compound	method	net magnetization [μB per atom]
w-boron nitride	r2SCAN	0.00